Simulation summary

Task: estimate the ωB97M-V/SMD//B3LYP-D4 with no outer waters result for [Pb(HPO4)(H2O)3] dissolved in water (distorted pyramidal, with the ion at the apex, singlet, ligand bound by 1 phosphoryl O, protonated at phosphoryl O; ligand, in any protonation state: phosphate).
Answer: Wiberg bond order from Pb to the ligand's phosphoryl O 0.43, lowest Wiberg index between lead and an aqua ligand 0.20 and largest Pb–water Wiberg bond order 0.26